Computed values

crystal	system	theory	remark	isotropic part of the ¹³⁹La hyperfine tensor [MHz]	lanthanum-139 axial hyperfine parameter b (with A∥ = a + 2b) [MHz]
A-La2O3	(Hf_La–H_i) defect complex, charge -1, spin 1/2, about Cs symmetry, nucleus: La with 7 O at 2.36 to 2.84 Å, 3.86 Å from the atom with the most spin	r2SCAN on HSE06 geometries	hardly checked against measurements for such a metal; a lower, rearranged state exists; the cell is far too small for this state; the orbital term is left out, and may be large; the isotropic part lacks core polarization	-5.88	4.66